First-principles data

Task: estimate the RPBE ΔSCF on r2SCAN+rVV10 geometries result for an Al atom (bonded to 3 Cl, and to Ni of the surface) of intact adsorbed AlCl3 on NiAl(110) (clean surface) (adsorption density 1.08 nm⁻²) (remark: not checked against measurements).
Answer: ΔBE(Al 2p3/2) vs. Al bonded to 3 Cl in gas-phase AlCl3, after adding the work function Φ of the adsorbate-free surface -3.89 eV

Task: estimate the PBEsol ΔSCF on r2SCAN+rVV10 geometries result for an Al atom (bonded to 2 C, and to F of the surface) of intact adsorbed AlEt3 on amorphous Al2O3 bearing 7.2 fluorine atoms per square nanometer (adsorption density 0.90 nm⁻²) (remark: not checked against measurements; one small patch, and a learned potential made the glass; the surface is metastable, as it has a lower form; partly dissociated, with a bond stretched by over 18%; a bond of the surface opens).
Answer: Al 2p3/2 binding energy shift with respect to Al bound to 3 C in gas-phase triethylaluminum 1.34 eV

Q: What does HSE06 ΔSCF on r2SCAN+rVV10 geometries give for a surface Al atom (bonded to 3 N, and to S of the adsorbate; level with the adsorbate-free surface's top heavy atom; Al-N 1.85 to 1.91 Å, Al-adsorbate S 2.39 Å) beside reacted EtSH (split into C2H5S (on Al) and H (on N)) on AlN(10-10) (clean surface) (adsorption density 1.08 nm⁻²) (remark: its lab check passed, but had no case like this; other products may be lower)?
A: The aluminum 2p3/2 core-electron binding energy shift (ΔCEBE) from the same level in the substrate is 0.96 eV.

Q: What does r2SCAN ΔSCF on r2SCAN+rVV10 geometries give for a surface Al atom (bonded to 6 Ru and 3 Al, and to C and Mo of the adsorbate; 0.1 Å below the adsorbate-free surface's top heavy atom) beside reacted Mo(CO)6 (split into C5MoO5 (on Al and Ru) and CO (on Al and Ru)) on bare RuAl(110) (coverage 1.00 per nm²) (remark: its lab check passed, but had no case like this; other products may be lower)?
A: The aluminum 2p3/2 core-electron binding energy shift (ΔCEBE) from the same level in the substrate is 0.71 eV, the initial-state contribution to the Al 2p3/2 core-level shift relative to the substrate peak is 0.73 eV and the final-state (screening) contribution to the Al 2p3/2 binding energy shift from the substrate line is -0.02 eV.

Q: What does PBEsol ΔSCF on r2SCAN+rVV10 geometries give for an Al atom (in AlCl; bonded to Cl, and to 4 Mo of the surface) of reacted AlCl3 (split into AlCl (on Mo) and 2 × Cl (on Mo)) on bare Mo(110) surface (adsorption density 0.89 nm⁻²) (remark: not checked against measurements; other products may be lower)?
A: The ΔBE(Al 2p3/2) vs. Al bonded to 3 Cl in gas-phase AlCl3, after adding the work function Φ of the adsorbate-free surface is -5.08 eV.

Task: estimate the HSE06 ΔSCF on r2SCAN+rVV10 geometries result for an Al atom (in C2H6Al; bonded to 2 C, and to 2 F of the surface) of reacted AlMe3 (split into C2H6AlF (with F from the slab, on F) and CH3 (on Si)) on Si(100)-(2×1) with two F atoms per dimer, one at each end (adsorption density 0.85 nm⁻²) (remark: not checked against measurements; other products may be lower).
Answer: EB(Al 2p3/2) − EB(Al 2p3/2, Al bonded to 3 C in gaseous AlMe3) 0.40 eV

Task: estimate the PBEsol ΔSCF on r2SCAN+rVV10 geometries result for an Al atom (in C2H6Al; bonded to 2 C, and to 3 Ru of the surface) of the adsorbed product of the step AlMe3 → AlMe2* + Me* on bare Ru(0001) (coverage 0.99 per nm²) (remark: not checked against measurements; the product may have lower forms).
Answer: core-level Al 2p3/2 binding-energy shift (relative to Al bonded to 3 C in gaseous AlMe3, after adding the adsorbate-free surface's work function) -1.65 eV

Q: What does RPBE ΔSCF on r2SCAN+rVV10 geometries give for an Al atom (in C4H10AlO; bonded to O and C, and to Co of the surface) of reacted AlMe2(OiPr) (split into C4H10AlO (on Co and Si) and CH3 (on Si)) on uncovered (111) face of CoSi2 with a terminal silicon–cobalt–silicon trilayer (adsorption density 0.91 nm⁻²) (remark: not checked against measurements; other products may be lower)?
A: The core-level Al 2p3/2 binding-energy shift (relative to Al bonded to O and 2 C in gaseous AlMe2(OiPr), after adding the adsorbate-free surface's work function) is -0.99 eV.